Simulation summary

Q: What does DFT-PBE give for monoclinic HfO2 (#14)?
A: The E_f is -3.46 eV atom⁻¹.
As measured, it has a formation enthalpy of -1144.7 kJ/mol (monoclinic, 298 K).

Task: estimate the DFT (LDA) result for Ga3PAs2 (Cm).
Answer: E_f -0.34 eV atom⁻¹

Task: estimate the PBEsol+D3(BJ) result for a 2D form of monoclinic BiSb3Se2Te4 (#8) (1L) (remark: doubtful: it includes the strain energy of another functional's geometry).
Answer: E_f -0.09 eV atom⁻¹

Q: What does DFT-PBE give for orthorhombic GaAl2AsP2 (#44)?
A: The E_f is -0.52 eV atom⁻¹.

Q: What does DFT-PBE give for monoclinic CsRbSnBr2I4 (#8)?
A: The E_f is -1.12 eV atom⁻¹.

Task: estimate the PBE+rVV10L result for tetragonal LaC2 (#139) (remark: doubtful: it includes the strain energy of another functional's geometry).
Answer: E_f -0.23 eV atom⁻¹
In experiments on it, the formation enthalpy is -17 kcal/mol (298 K).

Task: estimate the DFT-PBE result for orthorhombic ordered Mg0.5Zn0.5O (#31).
Answer: E_f -2.05 eV atom⁻¹

Task: estimate the PET-OMAD-S (machine-learned potential) result for Ru3Rh4 (C2/m).
Answer: E_f 0.04 eV atom⁻¹

Task: estimate the SevenNet-0+D3(BJ) (machine-learned potential) result for triclinic ordered Li2Si0.5Ge1.5O5 (#1).
Answer: E_f -2.13 eV atom⁻¹

Task: estimate the DFT-PBE result for TiBiRu2O6 (R3).
Answer: E_f -1.33 eV atom⁻¹

Q: What does DFT-r2SCAN give for orthorhombic HfPtSi (#62) (remark: doubtful: it includes the strain energy of another functional's geometry)?
A: The E_f is -1.14 eV atom⁻¹.

Q: What does DFT-PBE give for L12 HfIr3 (remark: doubtful: it includes the strain energy of another functional's geometry)?
A: The E_f is -0.78 eV atom⁻¹.